Computed values

- ferroelectric orthorhombic hafnium oxide, Ta_Hf-H_i associate, charge -1, spin 1/2, about C1 symmetry, nucleus: Hf with 7 O at 2.06 to 2.25 Å, 3.67 Å from the atom with the most spin: DD-PBE0 on HSE06 geometries (remark: hardly checked against measurements for such a metal; the electron may be partly the host's own; the isotropic part lacks core polarization) Hf-177 isotropic HFCC 5.50 MHz, ¹⁷⁷Hf dipolar HFC A_dip (A∥ = A_iso + 2A_dip) 0.39 MHz
- bilayer of α-In2Se3-type Ga2Te3 (fourfold side down) on α-In2Se3-type Ga2Te3 (fourfold side up) in AcBbA BaAcB stacking, sites lettered from the bottom, anions in capitals: optB86b-vdW (remark: not checked against measurements; rough, as the gap is nearly or fully closed; a layer's own planes slip at some shifts, so it may keep its form only by symmetry) VBM relative to the vacuum level above -5.223 eV, E_C − E_vac,top -5.105 eV
- hydroxylated anatase TiO2(001) at a terminal OH coverage of 4.7 nm⁻², surface Ti atom (bonded to 5 O, and to Cl of the adsorbate; 1.6 Å below the adsorbate-free surface's top heavy atom) beside intact adsorbed SiH2Cl2, coverage 0.78 per nm²: HSE06 ΔSCF on r2SCAN+rVV10 geometries (remark: its lab check passed, but had no case like this; the real surface's full reconstruction is left out; partly dissociated, with a bond stretched by over 18%; its calibration, in a metal, may not carry over; less sure for a transition metal in a compound) E_B(Ti 2p3/2) (adsorbate-free surface E_vac = 0, calibrated to one experimental line) 463.71 eV
- tetragonal silica [P4_12_12, tetragonal], α-cristobalite structure, in tension along [100], other stresses relaxed: r2SCAN meta-GGA length of the most stretched Si–O bond at 42.5% tensile strain 2.228 Å
- TS of the protolysis HfH2(CH3O)2(g) + H2(g) → HfH3(CH3O)(g) + CH3OH(g), singlet path: ωB97X-D3(BJ) H···O separation in the nascent bond 1.19 Å, Mayer bond order (MBO) of the H–O bond being formed 0.42
- the reaction Mo((CH3)3CN)2(N(CH3)2)2* → Mo((CH3)3CN)2(CH3NCH2)(N(CH3)2)* + H* on Mo(110) precovered with 4.6 CN per nm², 1.75 nm² cell: rev-vdW-DF2 (remark: the surface itself rearranges; the layer rearranges into a higher form than its reference, and a lower one may exist) stretched C-H bond length in the TS geometry (bond breaking) 1.71 Å, imaginary frequency of the transition state (magnitude, rigid slab) 740 cm^-1, q_ads(TS), net Bader charge -1.46 e, zero-point energy correction to the forward activation energy -0.16 eV
- wurtzite gallium nitride [P6_3mc, hexagonal], Li_Ga-Mg_Ga associate, net spin 1 μB at charge 0 and 2 μB at charge -1, in a metastable form at charge -1: HISS (remark: a lower electronic state was found; from an extrapolated curve; such barriers missed their lab check, and real ones can be far lower) classical h⁺ capture barrier (CCD curve crossing, q_initial = -1) 1.44 eV
- amorphous In-Ga-Zn oxide (In:Ga:Zn = 3:1:1), O atom (bonded to 1 In, 2 Ga and 1 Zn at 1.90 to 2.31 Å), defect-free, quenched sample 6: r2SCAN with semicore states (remark: such values missed their lab check; a learned potential made the glass) ¹⁷O NMR quadrupolar coupling parameter C_Q 3.39 MHz